Simulation summary

CdTiSeO6 (space group P312) | B3LYP | single-crystal elastic constant C33 143.9 GPa | single-crystal elastic constant C44 30.46 GPa | Poisson's ratio (Voigt–Reuss–Hill average) 0.326 | aggregate compressional wave velocity VP 6.069 km/s | aggregate shear-wave velocity VS 3.082 km/s | elastic-constant Debye temperature TD 450.7 K
tetragonal Li₅Pt (space group P4/mmm, #123) | WC | single-crystal elastic constant C33 25.91 GPa | single-crystal elastic constant C44 20.02 GPa | Poisson's ratio (Voigt–Reuss–Hill average) 0.276
tetragonal Zr₂NbC₂N (space group I4/mmm, #139) | PBEsol | single-crystal elastic constant C33 613.0 GPa | single-crystal elastic constant C44 163.8 GPa | isotropically averaged Drude plasma energy 6.214 eV | basal-plane Drude plasma energy ħω_p 6.077 eV | Drude plasma energy ħω_p along the c axis 6.480 eV | ρ0λ averaged over transport directions 9.613 10⁻¹⁶ Ω m²
Rb3YCl6 (space group R-3) | HSE06 | single-crystal elastic constant C33 17.36 GPa | single-crystal elastic constant C44 5.42 GPa | Poisson's ratio (Voigt–Reuss–Hill average) 0.325 | aggregate compressional wave velocity VP 2.863 km/s | aggregate shear-wave velocity VS 1.459 km/s | elastic-constant Debye temperature TD 147.0 K
trigonal TaNb₃CN₃ (space group P3m1, #156) | PBEsol | single-crystal elastic constant C33 501.2 GPa | single-crystal elastic constant C44 36.52 GPa | Poisson's ratio (Voigt–Reuss–Hill average) 0.392 | aggregate compressional wave velocity VP 6.176 km/s | aggregate shear-wave velocity VS 2.606 km/s | elastic-constant Debye temperature TD 372.8 K
TaWPt6 (space group P-6m2) | PBEsol | single-crystal elastic constant C33 484.3 GPa | single-crystal elastic constant C44 91.17 GPa | Poisson's ratio (Voigt–Reuss–Hill average) 0.327 | aggregate compressional wave velocity VP 4.682 km/s | aggregate shear-wave velocity VS 2.374 km/s | elastic-constant Debye temperature TD 319.6 K
tetragonal YGa₂AlAs₄ (space group I4̄2m, #121) | HSE06 | single-crystal elastic constant C33 87.84 GPa | single-crystal elastic constant C44 23.17 GPa | Poisson's ratio (Voigt–Reuss–Hill average) 0.354 | aggregate compressional wave velocity VP 4.500 km/s | aggregate shear-wave velocity VS 2.138 km/s | elastic-constant Debye temperature TD 242.9 K
tetragonal La₂ScInO (space group P4/mmm, #123) | PBEsol | single-crystal elastic constant C33 134.2 GPa | single-crystal elastic constant C44 50.08 GPa | Poisson's ratio (Voigt–Reuss–Hill average) 0.295 | aggregate compressional wave velocity VP 4.386 km/s | aggregate shear-wave velocity VS 2.365 km/s | elastic-constant Debye temperature TD 277.3 K
rhombohedral Ca₂CuZn₃ (space group R3̄m, #166) | PBEsol | single-crystal elastic constant C33 102.6 GPa | single-crystal elastic constant C44 28.74 GPa | isotropically averaged Drude plasma energy 5.722 eV | basal-plane Drude plasma energy ħω_p 5.941 eV | Drude plasma energy ħω_p along the c axis 5.256 eV | ρ0λ averaged over transport directions 10.83 10⁻¹⁶ Ω m²
trigonal ZrSn₂O₆ (space group P3̄1m, #162) | r²SCAN | single-crystal elastic constant C33 236.5 GPa | single-crystal elastic constant C44 133.7 GPa | Poisson's ratio (Voigt–Reuss–Hill average) 0.284 | aggregate compressional wave velocity VP 7.271 km/s | aggregate shear-wave velocity VS 3.991 km/s | elastic-constant Debye temperature TD 574.4 K
Ti2VB6 (space group P6/mmm) | PBEsol | single-crystal elastic constant C33 469.4 GPa | single-crystal elastic constant C44 267.6 GPa | Poisson's ratio (Voigt–Reuss–Hill average) 0.138 | aggregate compressional wave velocity VP 11.42 km/s | aggregate shear-wave velocity VS 7.401 km/s | elastic-constant Debye temperature TD 1202 K
trigonal InAl₅As₄Bi₂ (space group P3m1, #156) | PBEsol | single-crystal elastic constant C33 103.0 GPa | single-crystal elastic constant C44 13.97 GPa | Poisson's ratio (Voigt–Reuss–Hill average) 0.345 | aggregate compressional wave velocity VP 4.018 km/s | aggregate shear-wave velocity VS 1.956 km/s | elastic-constant Debye temperature TD 219.8 K
ZrTi2CuO (space group I4/mcm) | PBEsol | single-crystal elastic constant C33 298.8 GPa | single-crystal elastic constant C44 19.01 GPa | Poisson's ratio (Voigt–Reuss–Hill average) 0.365
rhombohedral Sc₃Sb₂ (space group R3̄m, #166) | PBEsol | single-crystal elastic constant C33 115.9 GPa | single-crystal elastic constant C44 38.98 GPa | Poisson's ratio (Voigt–Reuss–Hill average) 0.277 | aggregate compressional wave velocity VP 4.462 km/s | aggregate shear-wave velocity VS 2.477 km/s | elastic-constant Debye temperature TD 281.5 K
Hf4AlSnC2 (space group P-6m2) | PBEsol | single-crystal elastic constant C33 266.0 GPa | single-crystal elastic constant C44 109.0 GPa | Poisson's ratio (Voigt–Reuss–Hill average) 0.214 | aggregate compressional wave velocity VP 5.090 km/s | aggregate shear-wave velocity VS 3.071 km/s | elastic-constant Debye temperature TD 396.3 K
trigonal Ni₂CuIn₃ (space group P3̄m1, #164) | HSE06 | single-crystal elastic constant C33 190.6 GPa | single-crystal elastic constant C44 38.90 GPa | Poisson's ratio (Voigt–Reuss–Hill average) 0.338 | aggregate compressional wave velocity VP 4.331 km/s | aggregate shear-wave velocity VS 2.140 km/s | elastic-constant Debye temperature TD 286.1 K
tetragonal CaNiGa₆ (space group P4/mmm, #123) | PBEsol | single-crystal elastic constant C33 132.9 GPa | single-crystal elastic constant C44 39.92 GPa | Poisson's ratio (Voigt–Reuss–Hill average) 0.289 | aggregate compressional wave velocity VP 4.556 km/s | aggregate shear-wave velocity VS 2.483 km/s | elastic-constant Debye temperature TD 318.1 K
rhombohedral BaZrP₂ (space group R3̄m, #166) | HSE06 | single-crystal elastic constant C33 157.0 GPa | single-crystal elastic constant C44 61.42 GPa | Poisson's ratio (Voigt–Reuss–Hill average) 0.238 | aggregate compressional wave velocity VP 5.361 km/s | aggregate shear-wave velocity VS 3.142 km/s | elastic-constant Debye temperature TD 356.1 K
Nb4GePN2 (space group P-6m2) | PBEsol | single-crystal elastic constant C33 339.2 GPa | single-crystal elastic constant C44 158.5 GPa | Poisson's ratio (Voigt–Reuss–Hill average) 0.305 | aggregate compressional wave velocity VP 6.809 km/s | aggregate shear-wave velocity VS 3.606 km/s | elastic-constant Debye temperature TD 504.1 K
tetragonal CaPtLi₂ (space group P4/mmm, #123) | HSE06 | single-crystal elastic constant C33 50.07 GPa | single-crystal elastic constant C44 14.81 GPa | Poisson's ratio (Voigt–Reuss–Hill average) 0.274 | aggregate compressional wave velocity VP 3.506 km/s | aggregate shear-wave velocity VS 1.956 km/s | elastic-constant Debye temperature TD 240.4 K
AuCu6Zn (space group P4/mmm) | PBEsol | single-crystal elastic constant C33 194.1 GPa | single-crystal elastic constant C44 79.61 GPa | Poisson's ratio (Voigt–Reuss–Hill average) 0.353 | aggregate compressional wave velocity VP 4.629 km/s | aggregate shear-wave velocity VS 2.206 km/s | elastic-constant Debye temperature TD 319.8 K
Cr2MoVN4 (space group P3m1) | PBEsol | single-crystal elastic constant C33 851.9 GPa | single-crystal elastic constant C44 246.1 GPa | Poisson's ratio (Voigt–Reuss–Hill average) 0.225 | aggregate compressional wave velocity VP 9.690 km/s | aggregate shear-wave velocity VS 5.775 km/s | elastic-constant Debye temperature TD 931.9 K
rhombohedral Ta₆C₃N (space group R3, #146) | PBEsol | single-crystal elastic constant C33 470.4 GPa | single-crystal elastic constant C44 135.0 GPa | Poisson's ratio (Voigt–Reuss–Hill average) 0.300 | aggregate compressional wave velocity VP 5.704 km/s | aggregate shear-wave velocity VS 3.050 km/s | elastic-constant Debye temperature TD 437.4 K
trigonal HfMoC (space group P31m, #157) | PBEsol | single-crystal elastic constant C33 422.7 GPa | single-crystal elastic constant C44 128.3 GPa | Poisson's ratio (Voigt–Reuss–Hill average) 0.274 | aggregate compressional wave velocity VP 6.009 km/s | aggregate shear-wave velocity VS 3.351 km/s | elastic-constant Debye temperature TD 463.9 K